Computed values

compound & space group & case & measured & theory & result \\
\hline
(0001) I2 Sc2 Te1 surface & R-3m & - & - & r²SCAN+rVV10 & surface formation energy 0.12 J/m2 \\
orthorhombic InS & - & - & formation enthalpy -138.1 kJ/mol (298.15 K) & HSE06+D3 & ΔH$_f$ -0.66 eV/atom \\
Cu2In2TeS3 & C2 & - & - & r2SCAN meta-GGA & lattice contribution to the thermal conductivity at 300 K, maximized over direction (Boltzmann equation, r2SCAN functional) 6.60 W m-1 K-1 \\
Ca5 O6 Zn1 & C2/m & element: Zn & - & PBEsol, harmonic & PBEsol frequency of the lowest zone-center optical mode (imaginary given as negative) 48 cm⁻¹; ω$_{max}$(Γ) (PBEsol, no NAC) 486 cm⁻¹; minimum phonon wavenumber over wave vectors that double the unit cell (DFT-PBEsol, negative when imaginary) 32 cm⁻¹; most negative imaginary-mode wavenumber calculated with the PBEsol functional (0 if none) 0 cm⁻¹; maximum phonon frequency (PBEsol) 559 cm⁻¹; centroid of the PBEsol phonon density of states 278 cm⁻¹ \\